Computed values

crystal & system & method & remark & mean static k value at fixed strain & static dielectric constant perpendicular to the film plane at constant strain & mean electronic dielectric constant & static dielectric constant along the long a axis at fixed strain & clamped static relative permittivity along b & static dielectric constant along the polar c axis at fixed strain \\
\hline
Pca2₁ ZrO2 with 6.25% Lu on cation sites, compensated by vacancies on 1.56% of O sites & (001) layer biaxially strained by 0%, one Zr30Lu2O63 quasirandom cell, no configurational averaging & r2SCAN+rVV10 & not checked against measurements & 24.8 & 27.4 & 4.98 & 21.0 & 26.1 & 27.4 \\